Computed values

We ran PBEsol on HSE06 geometries on the model's 20 Ga atoms bonded to six O in the β-Ga2O3 in a stack of non-crystalline SiO2 on the (010) plane of beta-phase Ga2O3 (remark: atoms' shifts narrowly missed their lab check; one small model of the interface) and found that its mean initial-state Ga 2p binding-energy shift (relative to the mean line inside the β-Ga2O3) is -0.19 eV, its lowest initial-state Ga 2p binding-energy shift (relative to the mean line inside the β-Ga2O3) is -0.94 eV and its highest initial-state Ga 2p binding-energy shift (relative to the mean line inside the β-Ga2O3) is 0.02 eV. When the model's 12 Ga atoms bonded to three N and one O in the GaN in a stack of SiO2 on the polar faces of GaN is calculated with PBEsol on HSE06 geometries (remark: atoms' shifts narrowly missed their lab check; one small model of the interface), the average initial-state Ga 2p core-level shift relative to the mean binding energy inside the GaN is -0.03 eV, the lower end of the range of initial-state Ga 2p binding energy shifts from the average line inside the GaN is -0.49 eV and the highest initial-state Ga 2p binding-energy shift ΔEB, measured from the mean peak position inside the GaN is 0.50 eV. When the model's 7 Ga atoms bonded to four O in the amorphous InGaZn4O7 in a stack of Al2O3 on InGaZn4O7 (both amorphous) is calculated with PBEsol on HSE06 geometries (remark: atoms' shifts narrowly missed their lab check; one small model of the interface), the average initial-state gallium 2p core-level binding energy shift with respect to the mean line position within the amorphous InGaZn4O7 is 0.14 eV, the min. initial-state Ga 2p CLS (vs. a-InGaZn4O7 interior average) is -0.25 eV and the upper end of the range of initial-state Ga 2p binding-energy shifts from the average line inside the a-InGaZn4O7 is 0.72 eV. We ran PBEsol on HSE06 geometries on the model's 8 Ga atoms bonded to five O in the amorphous InGaZnO4 in a stack of HfO2 on InGaZnO4 (both amorphous) (remark: atoms' shifts narrowly missed their lab check; one small model of the interface) and found that its average initial-state gallium 2p core-level binding energy shift with respect to the mean line position within the amorphous InGaZnO4 is -0.17 eV, its min. initial-state Ga 2p CLS (vs. a-InGaZnO4 interior average) is -0.57 eV and its upper end of the range of initial-state Ga 2p binding-energy shifts from the average line inside the a-InGaZnO4 is 0.20 eV.